ordered Ga0.625Al0.375Te0.375Se0.625 in P3m1, no. 156, 2 GPa / HSE06+D3 / mean electron mass 0.45 electron masses
CdZn6Se7 in R3m, no. 160, -0.75% isotropic strain within the (0001) plane / GGA-PBEsol / mean electron mass 0.09 electron masses
Ir2PtAl3 in P4/mmm, no. 123 / TPSS / density of states within about 0.2 eV of the Fermi level 0.207 states/eV per atom
HfTa2Se4 in C2/m, no. 12 / GGA-PBEsol / density of states within about 0.2 eV of the Fermi level 0.650 states/eV per atom